Computed values

r2SCAN+rVV10, from the Fermi surface predicts that Bi2Ta3S6 in P63/mcm has a mean plasma frequency of 2.51 eV.
r2SCAN gives CdAg2SiSe3S in Pmn21, #31 a G of 15 GPa and a Young's modulus of elasticity of 40 GPa.
r2SCAN predicts that Rh2CaO4 in Pnma, #62 has a heat of formation of -1.66 eV atom⁻¹.
HSE06, on the structure from r2SCAN+U, of the electrons alone, at long wavelengths gives V3Pb2O9 in Cc, #9 an optical birefringence of 0.101 and an optical refractive index of 2.182.
r2SCAN+rVV10 gives GeAs2Te4 in R-3m, #166 a heat of formation of 0.00 eV atom⁻¹.
r2SCAN predicts that MnCoTe in F-43m, #216 has a maximum atomic magnetic moment μ_max of 3.75 Bohr magnetons, a saturation magnetization of 0.93 T, a Fermi-level spin polarization magnitude of 100 % and an energy advantage of parallel spin alignment over the best alternative arrangement of 34 meV per magnetic atom.
an optimally tuned hybrid (PBE-based) gives 4H-SnS2 a SR exact-exchange weight from optimal tuning of 20.7 % and a ⟨r²⟩ − ⟨r⟩² of the Wannier function used for tuning of 2.41 Å².
HSE06 gives CdBeGe2As4 in I-4, #82 a calculated smallest valence-to-conduction band separation at the same k-point of 1.17 eV.
r2SCAN+U predicts that FeMnBiSrO6 in R3, #146 (remark: without LO-TO splitting) has a maximum zone-center phonon frequency (no LO-TO splitting) of 673 cm⁻¹.
r2SCAN, from the optical spectrum gives Fe13Sn2 in P-1 a Drude plasma frequency of 4.35 eV.
r2SCAN predicts that TaNbC2 in C2/m has a width of the photon-energy range with indefinite permittivity of 0.00 eV, a C*ab of 19, a L* colour parameter of 74, a redness (a*) of 4, a b* value of 18.6 and a smallest principal plasma frequency ħω_p of 7.35 eV.
Ziman's formula (on r2SCAN's electron-phonon coupling, with PBEsol's spin-orbit correction) predicts that Rh3Sn4 in C2/m has a temperature coefficient of the phonon-limited resistivity at 300 K (r2SCAN, with any spin-orbit correction) of 0.346 % per K.
r2SCAN gives Zn3Ag2La in P6/mmm, #191 a line resistivity at 8 nm linewidth and 300 K (square cross-section, r2SCAN) of 34.7 μΩ cm.
HSEsol gives HgMg2Te3 in Imm2, #44 a calculated smallest valence-to-conduction band separation at the same k-point of 2.02 eV, a calculated Eg (with SOC) of 1.74 eV, a ρ_calc of 5.25 g/cm³ and a formation energy with respect to competing phases of 10 meV per atom.
PBEsol, with the gap widened to HSE06's predicts that Cd2HgS3 in Cc, #9 has an optical dielectric constant ε∞ with the gap opened to match HSE06 of 6.2 and a static dielectric constant with the band gap corrected to the HSE06 value of 12.2.
r2SCAN+rVV10 gives LuCs3I6(130) in C2, #5 (remark: perhaps lowered by a distortion) a surface energy σ of 0.17 J m⁻².